substitutional fluorine impurity (F_O) in an amorphous oxide of Ga and Zn in the atomic ratio 1:1, mean over 3 sites with 1 Ga + 2 Zn around the defect's anion, Fermi level at the conduction band minimum, against ½F2 and ½O2 by HSE06 hybrid DFT (remark: a learned potential made the glass; not checked against measurements; some of its traps are shallow in r2SCAN, and may ionise in a larger cell) → E^f (q = -1) 0.11 eV